DFT results

## ordered Sn₀.₅Ge₀.₅O₂ in No. 88
r²SCAN results
heat of formation: -1.72 eV per atom

## Mo₆B₅ in No. 38
GGA-PBEsol results
heat of formation: -0.46 eV per atom

## Sr5Al2Sb6 in Pbam
r²SCAN+rVV10 results
heat of formation: -0.99 eV per atom

## Sc2TlC in P63/mmc
r²SCAN results
heat of formation: -0.58 eV per atom

## HfOSe in P213
rev-vdW-DF2 results
heat of formation: -2.47 eV per atom

## RuNb₂B₂ in No. 128
HSE results
heat of formation: -0.78 eV per atom

## Mn₂LuPbTe₈ in No. 156
r²SCAN+rVV10 results
heat of formation: -0.49 eV per atom

## BeLi₂SiS₄ in No. 121
HSE results
heat of formation: -1.14 eV per atom

## NiCmO3 in Pnma
r²SCAN results
heat of formation: -2.36 eV per atom

## Ni₄ZrMg in No. 216
r²SCAN results
heat of formation: -0.38 eV per atom

## Al₃CsTe₅ in No. 14
r²SCAN+rVV10 results
heat of formation: -0.74 eV per atom

## SnBaGeSbAs in No. 6
HSE results
heat of formation: -0.52 eV per atom

## MoO₂F₂ in No. 63
r²SCAN results
heat of formation: -2.42 eV per atom
experimental value: MoO2F2 (phase not stated): formation enthalpy -1200 kJ/mol, or -2.487 eV/atom (298 K)

## AgPSe in No. 36
r²SCAN results
heat of formation: -0.07 eV per atom

## NbTaScO₂N₃ in No. 36
r²SCAN results
heat of formation: -2.17 eV per atom

## Li2TiO3 in Immm
HSE results
heat of formation: -2.73 eV per atom
experimental value: Li2TiO3 (A): formation enthalpy -1670.7 kJ/mol (298 K)